DFT results

a (111) superlattice of perovskite CaTiO3 and CaZrO3, 1 and 1 cation planes in turn, stress-free, space group P21/c, pseudocubic axes a ≤ b ≤ c
functional: PBEsol on r2SCAN+rVV10 geometries
remark: not checked against measurements
⟨Z*_aa⟩ of Ti: 6.38 e
average Z*_bb(Ti): 6.42 e
average Born effective charge of Ti along the c axis: 6.42 e
⟨Z*_aa⟩ of O: -2.90 e
average Z*_bb(O): -2.93 e
average Born effective charge of O along the c axis: -2.93 e